PET-MAD, on structures that it relaxed and DFT didn't predicts that a (103) slab of intermetallic Mn2FeAl3 (P4/mmm) (remark: on (103), N next to Al and Mn, H to Fe) has an energy of NH3's fragments side by side by a learned potential, which relaxed the structures of -0.77 eV.